Simulation summary

At the MACE-MPA-0 (machine-learned potential) level, AlMnRuZr in F-43m shows a shear modulus (Hill average) of 81.40 GPa, a Young's modulus (Hill average) of 205.7 GPa, an elastic constant C11 of 237.2 GPa, an elastic constant C12 of 98.93 GPa, an elastic constant C44 of 90.79 GPa and a Poisson's ratio (Hill average) of 0.264.

At the PET-OMat-S (machine-learned potential) level, Cu2In2MgS5 in P1 (P1-ordered) shows a shear modulus (Hill average) of 22.94 GPa, a Young's modulus (Hill average) of 61.07 GPa, a highest zone-centre vibration of the computed cell of 371.4 cm⁻¹, an energy relative to the Cm order of 16.71 meV/atom, a Poisson's ratio (Hill average) of 0.331 and a longitudinal speed of sound in a polycrystal of 4.722 km/s.

At the PET-OMAD-S (machine-learned potential) level, CdHg3STe3 in Pmm2 shows a shear modulus (Hill average) of 11.18 GPa, a Young's modulus (Hill average) of 30.88 GPa, a Poisson's ratio (Hill average) of 0.381, a longitudinal speed of sound in a polycrystal of 2.816 km/s, a transverse speed of sound in a polycrystal of 1.234 km/s and an elastic Debye temperature of 130.8 K.

According to SevenNet-l3i5 (machine-learned potential), BiIrLaO6 in P-31c has a shear modulus (Hill average) of 33.29 GPa, a Young's modulus (Hill average) of 89.42 GPa, an elastic constant C11 of 136.5 GPa, an elastic constant C12 of 54.94 GPa, an elastic constant C13 of 88.99 GPa and an elastic constant C33 of 120.9 GPa.

According to SevenNet-l3i5 (machine-learned potential), La2ZrSn2 in Immm has a shear modulus (Hill average) of 23.20 GPa, a Young's modulus (Hill average) of 60.71 GPa, a Poisson's ratio (Hill average) of 0.308, a longitudinal speed of sound in a polycrystal of 3.588 km/s, a transverse speed of sound in a polycrystal of 1.889 km/s and an elastic Debye temperature of 200.2 K.

At the PET-OMAD-S+D3(BJ) (machine-learned potential) level, S2SeY2 in Immm (same cell size and shape as Bi2S2Se) shows a shear modulus (Hill average) of 25.95 GPa, a Young's modulus (Hill average) of 63.41 GPa, a Poisson's ratio (Hill average) of 0.222, a longitudinal speed of sound in a polycrystal of 4.333 km/s, a transverse speed of sound in a polycrystal of 2.591 km/s and an elastic Debye temperature of 282.6 K.

At the PET-OMat-S (machine-learned potential) level, Sr2FeCuP2 in P-6m2 (remark: not the ground state) shows a shear modulus (Hill average) of 37.04 GPa, a Young's modulus (Hill average) of 93.79 GPa, an elastic constant C11 of 132.5 GPa, an elastic constant C12 of 40.28 GPa, an elastic constant C13 of 44.70 GPa and an elastic constant C33 of 86.97 GPa.

At the DFT (r2SCAN) level, CsUF6 (cesium hexafluorouranate(V)) in R-3 (remark: doubtful) shows a shear modulus (Hill average) of 7.20 GPa, a Young's modulus (Hill average) of 18.84 GPa, an elastic constant C11 of 38.02 GPa, an elastic constant C12 of 11.76 GPa, an elastic constant C13 of 3.47 GPa and an elastic constant C33 of 34.80 GPa.

According to SevenNet-0 (machine-learned potential), Br4Cs2O2Pu in C2/m has a shear modulus (Hill average) of 1.91 GPa, a Young's modulus (Hill average) of 5.23 GPa, a Poisson's ratio (Hill average) of 0.372, a longitudinal speed of sound in a polycrystal of 1.444 km/s, a transverse speed of sound in a polycrystal of 0.652 km/s and an elastic Debye temperature of 66.65 K.

According to DFT (PBEsol), BaBr6Si in Fm-3m has a shear modulus (Hill average) of 5.34 GPa, a Young's modulus (Hill average) of 14.69 GPa, an elastic constant C11 of 49.84 GPa, an elastic constant C12 of 4.39 GPa and an elastic constant C44 of 0.72 GPa.

At the DFT (r2SCAN) level, BrLu3O4 in P4/mmm (remark: doubtful: the cell is unstable against strain in DFT) shows a shear modulus (Hill average) of 26.76 GPa, a Young's modulus (Hill average) of 70.88 GPa, an elastic constant C11 of 198.9 GPa, an elastic constant C12 of 69.83 GPa, an elastic constant C13 of 14.11 GPa and an elastic constant C33 of 85.57 GPa.

According to PET-OMat-S (machine-learned potential), HfMo5 in Cmmm (on the lattice of VMo5) has a shear modulus (Hill average) of 109.1 GPa, a Young's modulus (Hill average) of 291.9 GPa, a Poisson's ratio (Hill average) of 0.337, a longitudinal speed of sound in a polycrystal of 6.124 km/s, a transverse speed of sound in a polycrystal of 3.035 km/s and an elastic Debye temperature of 407.8 K.

According to PET-OMAD-S+D3(BJ) (machine-learned potential), AgCuMgS4Si in I-4 has a shear modulus (Hill average) of 20.09 GPa, a Young's modulus (Hill average) of 55.69 GPa, an elastic constant C11 of 103.3 GPa, an elastic constant C12 of 74.98 GPa, an elastic constant C13 of 71.47 GPa and an elastic constant C33 of 91.15 GPa.

At the PET-OMat-S (machine-learned potential) level, Co3Fe7Ni3Pd in P4mm shows a shear modulus (Hill average) of 62.07 GPa, a Young's modulus (Hill average) of 165.7 GPa, an elastic constant C11 of 231.2 GPa, an elastic constant C12 of 99.30 GPa, an elastic constant C13 of 159.9 GPa and an elastic constant C33 of 218.8 GPa.

At the MACE-MPA-0 (machine-learned potential) level, Co2Fe5Pd in R3m shows a shear modulus (Hill average) of 71.85 GPa, a Young's modulus (Hill average) of 190.1 GPa, an elastic constant C11 of 308.1 GPa, an elastic constant C12 of 131.0 GPa, an elastic constant C13 of 99.17 GPa and an elastic constant C33 of 332.1 GPa.

At the MACE-MPA-0 (machine-learned potential) level, Al3Co in Immm shows a shear modulus (Hill average) of 59.35 GPa, a Young's modulus (Hill average) of 150.9 GPa, a Poisson's ratio (Hill average) of 0.271, a longitudinal speed of sound in a polycrystal of 7.001 km/s, a transverse speed of sound in a polycrystal of 3.924 km/s and an elastic Debye temperature of 526.5 K.